a 5-layer stack of BN in Ab Ba Ac Ca Ac stacking, sites lettered from the bottom, anions in capitals
functional: rev-vdW-DF2
remark: not checked against measurements
valence band maximum relative to the vacuum above: -5.897 eV
conduction band minimum relative to the vacuum above: -1.802 eV

an antiparallel bilayer of MoS2 in AbA CbC stacking, sites lettered from the bottom, anions in capitals
functional: rev-vdW-DF2 with spin-orbit coupling
remark: not checked against measurements
valence band maximum relative to the vacuum above (at Γ): -5.743 eV
share of the valence band maximum on layer 1 from the bottom: 50 %
share of the valence band maximum on layer 2 from the bottom: 50 %
conduction band minimum relative to the vacuum above (at 0.53 of the way from Γ to K): -4.424 eV
share of the conduction band minimum on layer 1 from the bottom: 50 %
share of the conduction band minimum on layer 2 from the bottom: 50 %